| formula | space group | system | method | remark | result |
|---|---|---|---|---|---|
| Ni8CuAu3 | P-6m2, hexagonal | P = 1.5 GPa | DFT (PBEsol) | - | lattice constant a 4.161 angstrom; unit cell dimension c 9.874 angstrom; calculated density 12.61 g/cm3; average nearest-neighbor distance 2.401 angstrom; shortest Cu nearest-neighbour distance 2.348 angstrom; largest Cu–ligand distance in the first coordination shell 2.679 angstrom |
| AgBiSiSe4 | C2 | I-4 order | DFT (PBEsol) | - | lattice constant a 8.092 angstrom; b-axis lattice constant 11.30 angstrom; unit cell dimension c 5.720 angstrom; calculated density 5.930 g/cm3; average nearest-neighbor distance 2.426 angstrom |
| Sn8GePb7 | P-4, tetragonal | - | r2SCAN meta-GGA | - | lattice constant a 6.682 angstrom; unit cell dimension c 13.39 angstrom; calculated density 6.870 g/cm3; average nearest-neighbor distance 2.849 angstrom; shortest Pb nearest-neighbour distance 2.784 angstrom; largest Pb–ligand distance in the first coordination shell 2.982 angstrom |
| MnH2 | I4/mmm, tetragonal | P = 15 GPa | DFT (PBEsol) | not the ground state | lattice constant a 2.754 angstrom; unit cell dimension c 3.898 angstrom; calculated density 6.398 g/cm3; average nearest-neighbor distance 1.687 angstrom; shortest H nearest-neighbour distance 1.687 angstrom; largest H–ligand distance in the first coordination shell 1.687 angstrom |
| Mg4SSe2Te | C222 | - | r2SCAN meta-GGA | - | lattice constant a 5.980 angstrom; b-axis lattice constant 18.05 angstrom; unit cell dimension c 11.96 angstrom; calculated density 3.203 g/cm3; average nearest-neighbor distance 2.539 angstrom |
| ScGaBr6 | Fm-3m, cubic | - | HSE06 hybrid DFT | - | lattice constant a 10.35 angstrom; calculated density 3.559 g/cm3; average nearest-neighbor distance 2.547 angstrom |
| ScPt5Sb | P4/mmm, tetragonal | P = 4.5 GPa | r2SCAN meta-GGA | - | lattice constant a 3.991 angstrom; unit cell dimension c 7.433 angstrom; calculated density 16.02 g/cm3; average nearest-neighbor distance 2.701 angstrom; shortest Sc nearest-neighbour distance 2.791 angstrom; largest Sc–ligand distance in the first coordination shell 2.822 angstrom |
| Ru2Co3PtAl6 | P4/mmm, tetragonal | - | r2SCAN meta-GGA | - | lattice constant a 2.948 angstrom; unit cell dimension c 17.32 angstrom; calculated density 8.118 g/cm3; average nearest-neighbor distance 2.508 angstrom |
| HfPt2Se4Te2 | Cm | +2% biaxial strain in the (001) plane | r2SCAN+D3(BJ) | - | lattice constant a 19.47 angstrom; b-axis lattice constant 3.881 angstrom; unit cell dimension c 5.888 angstrom; calculated density 8.508 g/cm3; average nearest-neighbor distance 2.595 angstrom; shortest Te nearest-neighbour distance 2.639 angstrom |
| SnSi3 | P-4m2 | - | r2SCAN meta-GGA | - | lattice constant a 4.031 angstrom; unit cell dimension c 5.755 angstrom; calculated density 3.604 g/cm3; average nearest-neighbor distance 2.438 angstrom |
| CoPtNiSi3 | Pmm2, orthorhombic | -1.2% [100] uniaxial strain | r2SCAN meta-GGA | - | lattice constant a 3.683 angstrom; b-axis lattice constant 3.808 angstrom; unit cell dimension c 5.769 angstrom; calculated density 8.146 g/cm3; average nearest-neighbor distance 2.319 angstrom; shortest Si nearest-neighbour distance 2.239 angstrom |
| TiCuB | P-3m1, trigonal | - | r2SCAN meta-GGA | - | lattice constant a 2.986 angstrom; unit cell dimension c 8.992 angstrom; calculated density 5.847 g/cm3; average nearest-neighbor distance 2.173 angstrom; minimum distance from Cu to any other atom 2.466 angstrom |